First-principles data

compound	symmetry	case	method	remark	result
CaFePN	P4/nmm, #129	(100)-oriented surface, film 3.6 angstroms in thickness	PBEsol	-	magnetic moment per atom 0.37 μ_B/atom
Hf₃Zr₄Sc₅Co₂Bi₄	Amm2, #38	-	r2SCAN	-	mean bond length at the Sc site for 2-fold coordination 2.604 Å
intermetallic Yb₂GdIn₃	P3̄m1, #164	-	HSE06	-	mean density of states in a window of roughly ±0.4 eV centred on E_F 0.420 states/eV per atom; spin polarization near the Fermi level 2.68 %; maximum atom-resolved spin moment 7.177 μB
intermetallic ZrPdIn₂	Cmcm, #63	-	HSE06	-	calculated energy band gap 0.00 eV
CsP₂H₃O₆	P1̄, #2	-	rVV10	-	calculated widest band gap in the vicinity of the Fermi level 5.535 eV; calculated energy of the lowest unoccupied state relative to the highest occupied state 5.535 eV
Ga4BAs3Sb2	R3m	(11-20) surface, 4.0 Å film	r2SCAN	-	surface energy σ 0.50 J m⁻²
intermetallic NiAl₆	R3̄, #148	(101̄0)-oriented surface, film 10.5 angstroms in thickness	LDA	-	work function Φ 4.28 eV
intermetallic FePt₂Ni	P4mm, #99	neutral V(Fe) center, simulation box of 32 atoms	PBEsol	-	mean outward displacement of first-shell atoms from the defect site -0.035 Å; maximum atomic displacement in the host lattice 0.055 Å
TiSn3S7Se	Pm	sheet, 1 layer	HSE06+D3	-	calculated energy band gap 1.02 eV
Sc4Sb3Se	Pmm2	neutral Se vacancy, 32-atom cell	r2SCAN	-	mean density of states in a window of roughly ±0.4 eV centred on E_F 0.435 states/eV per atom
MgPb2SSe2	Imm2	-	LDA	-	conduction-band effective mass 0.20 m_0
Ga3N2P	Imm2	(100) surface, 5.1 Å film	r²SCAN+D3(BJ)	-	E_vac − E_CBM 4.11 eV
ScZn2BiO6	R3	In substituting for Zn (site 2 of 2), 1 in 8	PET-OMat-S+D3(BJ) (machine-learned potential)	-	substitution energy -0.78 eV
intermetallic HfCrPt₆	P4/mmm, #123	neutral V(Pt) center (next to 2 Cr, 2 Hf and 8 Pt), simulation box of 32 atoms	HSE06	-	mean density of states in a window of roughly ±0.4 eV centred on E_F 0.491 states/eV per atom; spin polarization near the Fermi level 15.26 %; net spin magnetisation per cell 14.02 μB; maximum atom-resolved spin moment 3.574 μB
CuAu-ordered CuInS₂	-	Ag(In) center, site fraction 1/8	r2SCAN	-	substitution energy 1.88 eV
potassium thallium telluride (KTlTe₂)	I4/mcm, #140	I(Te) center, site fraction 1/16	optPBE-vdW	doubtful: it includes the strain energy of another functional's geometry	substitution energy -1.21 eV
Zr2WPdSi4	Pm	-	r2SCAN	-	mean density of states in a window of roughly ±0.4 eV centred on E_F 0.345 states/eV per atom
intermetallic Co₃Pt₁₃	Amm2, #38	neutral V(Pt) center (site 2 of 7), 32-atom cell, Co-rich growth conditions	TM	doubtful: it includes the strain energy of another functional's geometry	formation energy 1.49 eV
Pd₄Te₅S₃	P3m1, #156	-	SCAN+rVV10	-	mean density of states in a window of roughly ±0.4 eV centred on E_F 0.431 states/eV per atom
intermetallic YTi₂Rh₂	I4/mmm, #139	neutral V(Y) center, 25-atom supercell, referenced to the pure elements	mBEEF	doubtful: it includes the strain energy of another functional's geometry	formation energy 3.83 eV
cesium uranium gold selenide (CsUAuSe₃)	Cmcm, #63	(110)-oriented surface, film 8.0 angstroms in thickness	LDA	doubtful: it includes the strain energy of another functional's geometry	surface energy σ 0.59 J m⁻²
intermetallic Ti₄MoCo₃	P4/mmm, #123	-	r²SCAN+rVV10	-	V/N 13.5 Å3/atom
intermetallic La₆RhSn₂	P6̄2m, #189	(101̄0)-oriented surface, film 14.7 angstroms in thickness	PBEsol	-	calculated energy band gap 0.00 eV
HfNi2Cu3	P6/mmm	-	PBEsol	-	mean density of states in a window of roughly ±0.4 eV centred on E_F 0.558 states/eV per atom
barium scandium aluminum oxide (Ba₃ScAlO₆)	Cmcm, #63	-	rigid-ion Morse (force field)	-	highest zone-center phonon frequency of the computed cell 729.8 cm^-1; ΔE_mix vs. I4/mmm Ba₃Al₂O₆ and I4/mmm Ba₃Sc₂O₆ -4.890 meV/atom
In₂GeTe₆	C2/c, #15	(100)-oriented surface, film 12.4 angstroms in thickness	HSE06	-	ionization energy 5.07 eV
lanthanum bismuth telluride (La₄Bi₃Te)	I4/mmm, #139	-	r²SCAN+SOC	-	mean density of states in a window of roughly ±0.4 eV centred on E_F 0.356 states/eV per atom
copper tin phosphide (Cu₂SnP₂)	P3̄m1, #164	(101̄1)-oriented surface, film 11.8 angstroms in thickness	r²SCAN+D3(BJ)	-	calculated energy band gap 0.00 eV
Ga5AlP5As	P3m1	N substituting for P (site 1 of 5), 1 in 15	LDA	doubtful: it includes the strain energy of another functional's geometry	substitution energy 0.14 eV
InAlSe2	C2/c	-	HSE06	-	calculated minimum direct band gap 1.514 eV
intermetallic V₁₄MoIr	P4/mmm, #123	neutral v(V) center (site 5 of 5), simulation box of 32 atoms	HSE06	-	mean density of states in a window of roughly ±0.4 eV centred on E_F 0.945 states/eV per atom
zirconium tantalum tin sulfide (ZrTaSn₂S₈)	P2/m, #10	Sb(Sn) center (site 2 of 2), site fraction 1/4	r2SCAN	-	mean density of states in a window of roughly ±0.4 eV centred on E_F 0.312 states/eV per atom